Calculated properties

Compound; Case; Method; Shortest O–Ru distance between the molecule and the surface (O in the molecule, Ru in the surface) [Å]; Shortest hafnium–nitrogen distance, from the molecule to an inhibitor [Å]; Height of the precursor's Hf relative to the undisturbed layer's topmost non-H atom [Å]; net Bader charge on the adsorbed molecule [e]
pristine Ru(0001); "tetraisopropoxohafnium adsorbed on a full inhibitor layer of aniline (bound by aniline → C6H6N* + ½ H2; 1.9 per nm²), cell footprint 1.57 nm²"; r2SCAN+rVV10; 2.28; 2.23; 1.2; -0.05